First-principles data

| Compound | Symmetry | System | Method | Remark | Result |
|---|---|---|---|---|---|
| amorphous SiO₂ with 4.1 OH/nm² | - | band of the antisymmetric C-H stretch of CH2 bonded to C and N (mixed with the symmetric C-H stretch of CH3 bonded to C; the higher in wavenumber of 2 such; one mode per cell) at the reacting site before the step (O)2Hf(NEtMe)2* + H2O → (O)2Hf(NEtMe)(OH)* + HNEtMe (earlier: Hf(NEtMe)4 binds at O-H and loses NEtMe as HNEtMe, then the grafted group loses NEtMe as HNEtMe to another O-H), 1.5 nm² per periodic cell | r²SCAN+rVV10 | such values missed their lab check in r2SCAN+rVV10; one small patch, and a learned potential made the glass | harmonic frequency 3026 cm-1; band position with Morse anharmonic correction 2897 cm-1; harmonic frequency of the deuterated isotopologue (D replacing H) 2242 cm-1 |
| bilayer of PtSSe (Se-Pt-S from the bottom) on PtSSe (S-Pt-Se from the bottom) in AbC AbC stacking | - | atomic planes listed from the bottom, A/B/C for anions and a/b/c for cations | DFT-LDA | not checked against measurements | vertical separation between the closest atomic planes of neighboring layers 2.524 angstrom; interlayer C-mode frequency (rigid-layer approximation) 30.0 cm-1; rigid-layer breathing mode frequency 27.5 cm-1 |
| H-loss step SiH₂Br₂* → SiHBr₂* + H* on the ScSi(010) slab (Sc/Si-terminated, bulk cell edges c < a < b) | - | - | optB88-vdW//rev-vdW-DF2 | the same calculation in rev-vdW-DF2 missed its lab check; it probably has a faster way to split; further bonds break past the saddle; the top lies below the separated reactants or products | transition-state level on the energy profile, with the gas-phase reactant as zero -2.70 eV |
| monoclinic ZrO2 | P21/c | Al on Zr's site next to Si on Zr's site, charge 0, spin 1/2, about C1 symmetry, nucleus: Zr with 7 O at 2.07 to 2.22 Å, 2.22 Å from the atom with the most spin | DD-PBE0 on HSE06 geometries | a lower, rearranged state exists; the isotropic part is numerically unsure by about 3 MHz; the isotropic part lacks core polarization | a_iso(⁹¹Zr) 10.4 MHz |
| adsorbed atomic N on rutile GeO₂(110) fluorinated to 5.6 terminal plus 5.6 bridging F per nm² | - | 0.93/nm² coverage | ωB97M-V//r²SCAN+rVV10 | not checked against measurements; depends on the slab's thickness; at best metastable, as a reacted form is lower in r2SCAN+rVV10 | adsorption energy, defined as E(adsorbate/surface) − E(surface) − E(free adsorbate) -0.08 eV; adsorption energy referenced to half a gas-phase N₂ molecule 4.93 eV |
| Ta substituting for Al at the Σ3 (111)[1-10] symmetric tilt grain boundary in CsCl-type NiAl | - | 7.04 solute atoms per nm² | PBEsol + Landauer transport | the same calculation in r2SCAN missed its lab check on pure metals' clean boundaries; may not be converged | solute contribution to the specific grain boundary resistance 1.73 fΩ m²; AR 2.41 fΩ m²; ⟨R⟩, average electron reflection probability 72.3 %; areal Landauer conductance 0.2997 ×10¹⁵ S/m² |
| WSi2 | I4/mmm | Re migration by the interstitial mechanism | optB86b-vdW on r²SCAN geometries | not checked against measurements; may not be converged with the cell's size | formation energy of the highest transition state for Re migration, referenced to bulk Re 9.06 eV |
| Si-N bond breaking by H2O (aqueous, Si3N4 cluster model SiF₃-NHSiF₃) | - | neat H₂O, associative path, 3 added explicit H₂O | PBE0-D3(BJ)/SMD//B3LYP-D4 | this method missed its lab check; ωB97M-V's Si-N barriers are far below those from measured etch rates | Gibbs energy of activation at 25 °C taken as the largest increase from the reactants or any preceding minimum 31.7 kJ/mol; log10(k_Eyring/s⁻¹) per bond at 25 °C in pure water 7.2 |
| three-N-backed Al dangling-bond trap near Si₃N₄ on polar-face Al₀.₂₅Ga₀.₇₅N | - | 0.7 Å into the Al0.25Ga0.75N from interface 1, the metal face, (0001), of Al0.25Ga0.75N against Si3N4, total charge 0, reaction: Al-H → bare Al + H on a nearby anion | HISS | one path at one site in one model; not checked against measurements | forward activation energy 2.60 eV; reverse activation energy 0.14 eV; energy change of the reaction (products minus reactants) 2.46 eV |
| vapor-phase oxidative addition (OA) step Rh(CH₂CHCH₂)(CO)₂ + SiHCl₃ → RhH(CH₂CHCH₂)(SiCl₃)(CO)₂ | - | - | transition-state theory with Eckart tunneling on PW6B95-D3(BJ)//ωB97X-D3(BJ) | the same calculation in ωB97M-V missed its lab check on rates; overstated, as the saddle lies below the reactants; may be far slower at low pressure | log10 of the high-pressure-limit rate constant (cm³ molecule⁻¹ s⁻¹) at 100 °C -16.3; log10 of the high-pressure-limit rate constant (cm³ molecule⁻¹ s⁻¹) at 200 °C -16.1; log10 of the high-pressure-limit rate constant (cm³ molecule⁻¹ s⁻¹) at 300 °C -16.0; log10 of the high-pressure-limit rate constant (cm³ molecule⁻¹ s⁻¹) at 400 °C -16.0 |
| reaction Ni(CO)₄* → Ni(CO)₃* + CO* on Ni/Si-terminated NiSi(111) precovered with 2.6 N(CH₃)₂ per nm² | - | slab cell with a surface area of 1.16 nm² | harmonic transition-state theory on optB88-vdW//rev-vdW-DF2 | the same calculation in rev-vdW-DF2 missed its lab check on clean surfaces' barriers; the layer rearranges into a higher form than its reference, and a lower one may exist; any barrier to entering the layer is left out; may be too fast, as any rise to the separated fragments isn't counted | log10 of the reactive sticking coefficient at 300 °C, neglecting site blocking by the layer -5.6 |
| ordered In₀.₂₅Al₀.₇₅As | P4̄3m | Ge replacing As (Ge_As), ordered alloy | G0W0@r²SCAN + r²SCAN relaxation energies | not converged with the cell's size; not checked against measurements | (1-/0) charge transition level above the VBM 0.50 eV |
| the second intermediate in the aqueous cleavage of the Ge-Ge bond of Ge(GeH3)(OH)2-GeH3 (a cluster model of germanium) by OH⁻ | - | 1 further explicit water, etchant at 1 mol/L, associative path; at this point: with the bond broken and a new group on the center | ωB97M-V/SMD//B3LYP-D4 | - | IAO net charge q(Ge) of the central atom 1.36 e; partial charge on the leaving germanium from intrinsic atomic orbital analysis -0.38 e |
| Si- and Ti-codoped o-HfO₂ (Pca2₁), Si at 3.12% and Ti at 3.12% of the cation sublattice | - | stress-free, one SQS (Hf₃₀SiTiO₆₄), homogeneous switching, polar layers become spacers and spacers become polar | r²SCAN+rVV10 | this method missed its lab check; real films switch at far lower fields | forward-switching intrinsic E_c, from the steepest gradient of the energy–polarization path 11.5 MV/cm; intrinsic coercive field for backward switching, from the steepest slope of the energy path 10.3 MV/cm |
| amorphous Si₂N₂O terminated with 1.7 NH₂, 3.4 OH and 3.4 NH per nm² | - | Al atom (bonded to 3 C, and to O of the surface) of intact adsorbed AlMe3, adsorption density 0.85 nm⁻² | r²SCAN ΔSCF on r²SCAN+rVV10 geometries | its lab check passed, but had no case like this; one small patch, and a learned potential made the glass; the surface is metastable, as it has a lower form; its calibration, in a metal, may not carry over | Al 2p3/2 BE (vs. E_vac of the adsorbate-free surface, one-point calibration to experiment) 77.19 eV |
| gaseous SnF2(NH2)2 | - | name: diamidodifluorotin | binary-encounter-Bethe (BEB) theory on G0W0 levels//ωB97X-D3(BJ) | this method missed its lab check | peak electron-impact total ionization cross section (TICS) 10.8 Å² |